Computed values

[r²SCAN] Ag at the Σ7 (21-30)[0001] symmetric tilt grain boundary in hcp Ru, substituting for Ru, 3.28 solute atoms per nm²: nearest-neighbour Ag–Ru spacing (minimum) = 2.73 Å, Q_Bader of solute Ag = -0.02 e, dilation normal to the GB plane relative to the clean GB = 0.11 Å